Simulation summary

Task: estimate the r2SCAN result for KNaBa7Al12O24Te (R3m).
Answer: electronic permittivity by r2SCAN 4.19